Q: What does PBE give for Nb2CN(100) surface in Imm2 (4.5 Å film)?
A: The nearest-neighbor distance averaged over all atoms is 2.102 Å, the geometric slab thickness excluding atomic radii is 2.789 Å and the shortest interatomic distance is 2.034 Å.

Q: What does PBEsol give for 2H-ZnSe(11-20) surface (4.0 Å film)?
A: The nearest-neighbor distance averaged over all atoms is 2.365 Å, the geometric slab thickness excluding atomic radii is 2.350 Å and the shortest interatomic distance is 2.365 Å.

Q: What does PBEsol give for TiGeSi(001) surface in P2/c (4.3 Å film)?
A: The nearest-neighbor distance averaged over all atoms is 2.510 Å, the geometric slab thickness excluding atomic radii is 2.582 Å and the shortest interatomic distance is 2.422 Å.

Task: estimate the PBEsol result for the (11-20) surface of AlB2P2As in P3m1 (5.0 Å film).
Answer: nearest-neighbor distance averaged over all atoms 2.039 Å, geometric slab thickness excluding atomic radii 4.418 Å and shortest interatomic distance 1.936 Å

Task: estimate the PBEsol result for FeCoO2(110) surface in P4/mmm (4.2 Å film) (remark: not the ground state).
Answer: nearest-neighbor distance averaged over all atoms 2.038 Å, geometric slab thickness excluding atomic radii 2.356 Å and shortest interatomic distance 2.017 Å

Q: What does PBEsol give for WMo3(0001) surface in R-3m (3.6 Å film)?
A: The nearest-neighbor distance averaged over all atoms is 2.446 Å, the geometric slab thickness excluding atomic radii is 2.386 Å and the shortest interatomic distance is 2.283 Å.

Q: What does PBEsol give for PbCdTe2(11-20) surface in R-3m (6.6 Å film)?
A: The nearest-neighbor distance averaged over all atoms is 2.916 Å, the geometric slab thickness excluding atomic radii is 4.566 Å and the shortest interatomic distance is 2.803 Å.

Task: estimate the r2SCAN result for the (110) surface of vacancy-ordered double perovskite Cs2PtBr6 in Fm-3m (11.7 Å film).
Answer: nearest-neighbor distance averaged over all atoms 2.769 Å, geometric slab thickness excluding atomic radii 11.09 Å and shortest interatomic distance 2.481 Å

Task: estimate the PBE+D3(BJ) result for a 2D slab of HfVSe4 in P2/m (1 layer).
Answer: nearest-neighbor distance averaged over all atoms 2.557 Å, distance between the outermost atomic planes 3.246 Å, unit-cell parameter a 3.532 Å and b-axis length 6.139 Å

Q: What does PBEsol give for Ba2CaB2O6(100) surface in C2/m (12.6 Å film)?
A: The nearest-neighbor distance averaged over all atoms is 1.715 Å, the geometric slab thickness excluding atomic radii is 12.18 Å and the shortest interatomic distance is 1.353 Å.

Q: What does r2SCAN give for the (11-20) surface of InAl2As3 in P3m1 (6.2 Å film)?
A: The nearest-neighbor distance averaged over all atoms is 2.468 Å, the geometric slab thickness excluding atomic radii is 4.863 Å and the shortest interatomic distance is 2.416 Å.

Task: estimate the PBEsol result for the (111) surface of La3Mg in Pm-3m (8.7 Å film).
Answer: nearest-neighbor distance averaged over all atoms 3.475 Å, geometric slab thickness excluding atomic radii 5.737 Å and shortest interatomic distance 3.460 Å

Task: estimate the PBE result for RuSeTe(100) surface in Pmn21 (7.9 Å film).
Answer: nearest-neighbor distance averaged over all atoms 2.457 Å, geometric slab thickness excluding atomic radii 6.116 Å and shortest interatomic distance 2.351 Å

Task: estimate the PBEsol result for InGaAlP3(11-20) surface in P3m1 (5.9 Å film).
Answer: nearest-neighbor distance averaged over all atoms 2.370 Å, geometric slab thickness excluding atomic radii 4.658 Å and shortest interatomic distance 2.319 Å

Q: What does PBE give for HfNbAlC(11-20) surface in P-3m1 (4.8 Å film)?
A: The nearest-neighbor distance averaged over all atoms is 2.296 Å, the geometric slab thickness excluding atomic radii is 3.170 Å and the shortest interatomic distance is 2.107 Å.

Q: What does r2SCAN give for TiSi3C4(11-20) surface in P3m1 (7.8 Å film)?
A: The nearest-neighbor distance averaged over all atoms is 1.849 Å, the geometric slab thickness excluding atomic radii is 6.633 Å and the shortest interatomic distance is 1.755 Å.